Simulation summary

| compound | space group | case | functional | remark | result |
|---|---|---|---|---|---|
| TiNbSi2 | Immm | +0.5% biaxial strain in the (001) plane | GGA-PBE | - | N(E) within ~0.2 eV of EF 0.478 states/eV per atom; avg. Fermi velocity vF 5.383 10⁵ m/s; strain-induced change in total energy 0.415 meV per atom; ⟨σ∥⟩ (tension positive) 0.885 GPa |
| PtGe | No. 216 | - | r2SCAN+rVV10 | - | N(E) within ~0.2 eV of EF 0.405 states/eV per atom; avg. Fermi velocity vF 9.872 10⁵ m/s; elastic stiffness constant C11 118.4 GPa; elastic stiffness constant C12 119.7 GPa; elastic stiffness constant C44 -4.09 GPa |
| Si2CGe | No. 156 | - | GGA-PBEsol | - | N(E) within ~0.2 eV of EF 0.195 states/eV per atom |
| D022 TiAl3 | - | - | WC | - | N(E) within ~0.2 eV of EF 0.431 states/eV per atom; avg. Fermi velocity vF 4.712 10⁵ m/s |
| InBP2 | No. 164 | - | r2SCAN+SOC | - | N(E) within ~0.2 eV of EF 0.340 states/eV per atom |
| TiCrP | No. 189 | at 5 GPa | rSCAN | - | N(E) within ~0.2 eV of EF 0.478 states/eV per atom |
| TlSe | No. 225 | - | LDA | - | N(E) within ~0.2 eV of EF 0.488 states/eV per atom; avg. Fermi velocity vF 8.935 10⁵ m/s |
| niccolite (NiAs) | - | (0001) in-plane biaxial strain of -3% | GGA-PBEsol | - | N(E) within ~0.2 eV of EF 0.498 states/eV per atom; strain-induced change in total energy 20.35 meV per atom; ⟨σ∥⟩ (tension positive) -7.796 GPa |
| ThCr2Si2-type BaPd2As2 | - | in the CaPd2As2 lattice | GGA-PBEsol | - | N(E) within ~0.2 eV of EF 0.398 states/eV per atom |
| PbCdTe2 | R-3m | -1.5% biaxial strain in the (0001) plane | GGA-PBE | - | N(E) within ~0.2 eV of EF 0.123 states/eV per atom |
| CoNiGe4 | R-3m | on the lattice of RuNiGe4 | r²SCAN | - | N(E) within ~0.2 eV of EF 0.353 states/eV per atom |
| NiAg9 | P-6m2 | - | LAK | - | N(E) within ~0.2 eV of EF 0.381 states/eV per atom; spin polarisation near the Fermi level -28.98 %; largest on-site spin moment 0.688 μB |
| V2RuFe | P4/mmm | -0.8% biaxial strain in the (100) plane | GGA-PBE | - | N(E) within ~0.2 eV of EF 1.195 states/eV per atom; spin polarisation near the Fermi level 43.22 %; largest on-site spin moment 1.337 μB |
| TaWRh6 | P4/mmm | - | GGA-PBEsol | - | N(E) within ~0.2 eV of EF 0.561 states/eV per atom |
| WSiAs | No. 129 | - | BLYP | - | N(E) within ~0.2 eV of EF 0.542 states/eV per atom |
| TaRuP2 | No. 25 | - | GGA-PBEsol | - | N(E) within ~0.2 eV of EF 0.469 states/eV per atom; avg. Fermi velocity vF 4.201 10⁵ m/s |
| Si2GeSn | No. 160 | under uniaxial strain of +1% in the [0001] direction | revTPSS | - | N(E) within ~0.2 eV of EF 0.070 states/eV per atom |
| WTiO4 | No. 65 | - | GGA-PBE | - | N(E) within ~0.2 eV of EF 0.625 states/eV per atom |
| DyY | No. 166 | - | LDA | - | N(E) within ~0.2 eV of EF 5.718 states/eV per atom; avg. Fermi velocity vF 0.812 10⁵ m/s; spin polarisation near the Fermi level -76.16 %; largest on-site spin moment 4.616 μB; total-energy difference E − E_P-6m2 3.91 meV per atom |
| InGaSe3 | No. 148 | - | BLYP | doubtful | N(E) within ~0.2 eV of EF 0.070 states/eV per atom |
| Pb3CGe2 | No. 119 | - | GGA-PBEsol | - | N(E) within ~0.2 eV of EF 0.339 states/eV per atom |
| Nb2IrNiSi2 | No. 166 | - | vdW-DF-cx | - | N(E) within ~0.2 eV of EF 0.434 states/eV per atom |
| Co2Ag | I4/mcm | - | PW91 | - | N(E) within ~0.2 eV of EF 0.881 states/eV per atom; spin polarisation near the Fermi level -63.99 %; largest on-site spin moment 1.741 μB |
| Ni3InBi | P-6m2 | - | LDA | - | N(E) within ~0.2 eV of EF 0.672 states/eV per atom |
| VW3CN3 | No. 156 | shear strain of +1.5% between the [11-20] and [1-100] directions | GGA-PBEsol | - | N(E) within ~0.2 eV of EF 0.433 states/eV per atom; strain-induced change in total energy 1.738 meV per atom; stress in shear 3.728 GPa |
| NiAs-type TiS | - | under uniaxial strain of +3% in the [11-20] direction | GGA-PBEsol | doubtful: the average over energy may be far from the value at the Fermi level itself, and can even change the other way | N(E) within ~0.2 eV of EF 0.563 states/eV per atom |
| FeCoPt | No. 12 | - | rSCAN | - | N(E) within ~0.2 eV of EF 0.771 states/eV per atom; spin polarisation near the Fermi level -65.26 %; largest on-site spin moment 3.028 μB |
| HfVNb2N4 | No. 10 | - | LDA | - | N(E) within ~0.2 eV of EF 0.546 states/eV per atom |
| NbSe2 | No. 164 | in the NbS2 lattice | LDA | - | N(E) within ~0.2 eV of EF 0.493 states/eV per atom; avg. Fermi velocity vF 5.772 10⁵ m/s |
| IrCu2In | No. 160 | at 2.5 GPa | r²SCAN | - | N(E) within ~0.2 eV of EF 0.465 states/eV per atom |
| MnNiSbI | P3m1 | on the lattice of FeNiSbI | GGA-PBEsol | - | N(E) within ~0.2 eV of EF 0.611 states/eV per atom; avg. Fermi velocity vF 3.346 10⁵ m/s; spin polarisation near the Fermi level -25.30 %; largest on-site spin moment 2.864 μB |
| TiMoRu3Co3 | P4mm | - | GGA-PBEsol | - | N(E) within ~0.2 eV of EF 1.138 states/eV per atom |